With RPBE//r2SCAN+rVV10, we obtain for the reaction O(surface) + 1/2 S2(g) → S(surface) + 1/2 O2(g) on initially bare (-111) surface of monoclinic HfO2 with sulfur replacing 1.5 oxygen atoms per square nanometer (surface unit cell of 1.31 nm²) (remark: not checked against measurements) an average reaction energy from zero to this coverage of 1.40 eV.

Calculations on the reaction NH2(surface) + HF(g) → F(surface) + NH3(g) on (0001) surface of β-Si3N4 bearing 6.0 NH2 and 6.0 NH per nm², after 2.0 NH2 per nm² were replaced by F (surface unit cell of 1.50 nm²) with r2SCAN+rVV10 (remark: not checked against measurements) yield an average reaction energy from zero to this coverage of -1.08 eV and an interval-averaged reaction energy (coverage from 0.7/nm² to the current coverage) of -1.11 eV.

Calculations on the reaction OH(surface) + 1/2 Cl2(g) → Cl(surface) + 1/2 O2(g) + 1/2 H2(g) on hydroxylated anatase TiO2(001), with 4.7 terminal OH per nm², after replacing 1.6 OH per nm² by Cl (1.28 nm² cell) with r2SCAN+rVV10 (remark: not checked against measurements) yield an average reaction energy from zero to this coverage of 1.48 eV.

Calculations on the reaction 1/2 S2(g) → S(surface) on S-adsorbed Al(110) (θ = 8.9 S/nm², initially adsorbate-free surface) (surface unit cell of 0.90 nm²) with rev-vdW-DF2//r2SCAN+rVV10 (remark: r2SCAN+rVV10 missed its lab check; a rebuilt layer, which a real surface needn't reach) yield an average reaction energy from zero to this coverage of -2.59 eV and an interval-averaged reaction energy (coverage from 6.7/nm² to the current coverage) of -2.48 eV.

Calculations on the reaction HF(g) → HF(surface, split or whole) on initially bare AlN(10-10), after adsorbing 9.7 HF per nm² (0.93 nm² cell) with r2SCAN+rVV10 (remark: not checked against measurements; a rebuilt layer, which a real surface needn't reach) yield an average reaction energy from zero to this coverage of -2.82 eV and an interval-averaged reaction energy (coverage from 6.5/nm² to the current coverage) of -1.10 eV.

Calculations on the reaction OH(surface) + HF(g) → F(surface) + H2O(g) on OH-terminated a-SiO2 (rearranged) after substitution of F for 1.4 OH per nm² (surface unit cell of 1.45 nm²) with rev-vdW-DF2//r2SCAN+rVV10 (remark: not checked against measurements; one patch of a glass that a learned potential made) yield an average reaction energy from zero to this coverage of -0.34 eV and an interval-averaged reaction energy (coverage from 0.7/nm² to the current coverage) of -0.34 eV.

Calculations on the reaction HCl(g) → HCl(surface, split or whole) on OH-terminated a-InGaZnO4 with 1.7 HCl/nm² adsorbed (rearranged structure) (surface unit cell of 1.16 nm²) with HSE06//r2SCAN+rVV10 (remark: not checked against measurements; a rebuilt layer, which a real surface needn't reach; one patch of a glass that a learned potential made) yield an average reaction energy from zero to this coverage of -1.62 eV and an interval-averaged reaction energy (coverage from 0.9/nm² to the current coverage) of -1.49 eV.

With r2SCAN+rVV10, we obtain for the reaction 1/2 O2(g) → O(surface) on initially bare Cu(110), after adsorbing 5.6 O per nm² (0.72 nm² cell) (remark: this method missed its lab check; a rebuilt layer, which a real surface needn't reach) an average reaction energy from zero to this coverage of -2.20 eV and an interval-averaged reaction energy (coverage from 2.8/nm² to the current coverage) of -2.36 eV.

Calculations on the reaction HCl(g) → Cl(surface) + 1/2 H2(g) on Cl-adsorbed Ag(111) (θ = 6.9 Cl/nm², initially adsorbate-free surface) (surface unit cell of 0.86 nm²) with r2SCAN+rVV10 (remark: this method missed its lab check) yield an average reaction energy from zero to this coverage of -0.87 eV.

Calculations on the reaction O(surface) + 2 HF(g) → 2 F(surface) + H2O(g) on F-containing a-Al2O3 after O → 2 F exchange at 3.6 O/nm² (rearranged structure) (surface unit cell of 1.11 nm²) with HSE06//r2SCAN+rVV10 (remark: not checked against measurements; a rebuilt layer, which a real surface needn't reach; one patch of a glass that a learned potential made) yield an average reaction energy from zero to this coverage of -1.40 eV and an interval-averaged reaction energy (coverage from 2.7/nm² to the current coverage) of -1.17 eV.

With HSE06//r2SCAN+rVV10, we obtain for the reaction OH(surface) + 1/2 Br2(g) → Br(surface) + 1/2 O2(g) + 1/2 H2(g) on m-ZrO2(-111) with 4.5 bridging OH nm⁻², after Br substitution of 3.0 OH nm⁻² (surface unit cell of 1.33 nm²) (remark: not checked against measurements) an average reaction energy from zero to this coverage of 1.53 eV.

With RPBE//r2SCAN+rVV10, we obtain for the reaction 1/2 H2(g) → H(surface) on initially bare wurtzite ZnO(10-10), after adsorbing 4.5 H per nm² (1.34 nm² cell) (remark: not checked against measurements) an average reaction energy from zero to this coverage of -0.16 eV and an interval-averaged reaction energy (coverage from 1.5/nm² to the current coverage) of -0.14 eV.

With HSE06//r2SCAN+rVV10, we obtain for the reaction H(surface) + 1/2 F2(g) → F(surface) + 1/2 H2(g) on Si(100)-(2×1):H (one H on each dimer atom) with 6.8 H per nm² replaced by F (surface unit cell of 1.18 nm²) (remark: r2SCAN+rVV10 missed its lab check on metals) an average reaction energy from zero to this coverage of -3.69 eV.

Calculations on the reaction S(surface) + 1/2 O2(g) → O(surface) + 1/2 S2(g) on O-doped monolayer MoS2, O substituting for S at 5.7 nm⁻² (surface unit cell of 1.40 nm²) with RPBE//r2SCAN+rVV10 (remark: not checked against measurements) yield an average reaction energy from zero to this coverage of -0.57 eV.

With rev-vdW-DF2//r2SCAN+rVV10, we obtain for the reaction 1/2 S2(g) → S(surface) on S-adsorbed Ir(111) (θ = 7.9 S/nm², initially adsorbate-free surface) (surface unit cell of 0.76 nm²) (remark: r2SCAN+rVV10 missed its lab check) an average reaction energy from zero to this coverage of -2.40 eV and an interval-averaged reaction energy (coverage from 5.2/nm² to the current coverage) of -1.20 eV.

With rev-vdW-DF2//r2SCAN+rVV10, we obtain for the reaction Br(g) → Br(surface) on initially bare Si0.5Ge0.5(100), with buckled dimers (p(2×2)), after adsorbing 4.9 Br per nm² (surface unit cell of 1.23 nm²) (remark: r2SCAN+rVV10 missed its lab check on metals; one random arrangement of the alloy) an average reaction energy from zero to this coverage of -3.21 eV.

Calculations on the reaction 1/2 F2(g) → F(surface) on (0001) surface of ruthenium with a quarter monolayer of oxygen in a (2×2) array of hcp hollows, following uptake of 4.0 fluorine atoms per square nanometer (surface unit cell of 1.01 nm²) with rev-vdW-DF2//r2SCAN+rVV10 (remark: r2SCAN+rVV10 missed its lab check) yield an average reaction energy from zero to this coverage of -2.97 eV.

With RPBE//r2SCAN+rVV10, we obtain for the reaction 1/2 H2(g) → H(surface) on initially bare Mo(110), after adsorbing 28.6 H per nm² (0.84 nm² cell) (remark: r2SCAN+rVV10 missed its lab check; a rebuilt layer, which a real surface needn't reach) an average reaction energy from zero to this coverage of -0.15 eV and an interval-averaged reaction energy (coverage from 21.5/nm² to the current coverage) of 0.36 eV.

With RPBE//r2SCAN+rVV10, we obtain for the reaction 1/2 Br2(g) → Br(surface) on initially clean RuAl(110) after adsorption of 16.0 Br atoms per nm² (surface unit cell of 1.00 nm²) (remark: r2SCAN+rVV10 missed its lab check; a rebuilt layer, which a real surface needn't reach; r2SCAN+rVV10's magnetism here may be an artefact) an average reaction energy from zero to this coverage of -0.85 eV and an interval-averaged reaction energy (coverage from 12.0/nm² to the current coverage) of -0.03 eV.

With rev-vdW-DF2//r2SCAN+rVV10, we obtain for the reaction Cl(g) → Cl(surface) on Cl-adsorbed Pt(111) (θ = 1.2 Cl/nm², initially adsorbate-free surface) (surface unit cell of 0.80 nm²) (remark: r2SCAN+rVV10 missed its lab check; r2SCAN+rVV10's magnetism here may be an artefact) an average reaction energy from zero to this coverage of -2.86 eV.

Calculations on the reaction HF(g) → F(surface) + 1/2 H2(g) on initially clean InP(110) after adsorption of 1.4 F atoms per nm² (surface unit cell of 1.47 nm²) with HSE06//r2SCAN+rVV10 (remark: r2SCAN+rVV10 missed its lab check on metals) yield an average reaction energy from zero to this coverage of -0.10 eV.

With r2SCAN+rVV10, we obtain for the reaction O(surface) + Cl2(g) → 2 Cl(surface) + 1/2 O2(g) on initially bare MgO(100), after replacing 2.8 O per nm² by 2 Cl each (1.41 nm² cell) (remark: not checked against measurements; a rebuilt layer, which a real surface needn't reach) an average reaction energy from zero to this coverage of -0.65 eV.

With rev-vdW-DF2//r2SCAN+rVV10, we obtain for the reaction OH(surface) + 1/2 Cl2(g) → Cl(surface) + 1/2 O2(g) + 1/2 H2(g) on hydroxylated β-Ga2O3(010), with 5.8 terminal OH and 5.8 bridging OH per nm², after replacing 0.7 OH per nm² by Cl (1.37 nm² cell) (remark: not checked against measurements) an average reaction energy from zero to this coverage of 1.01 eV.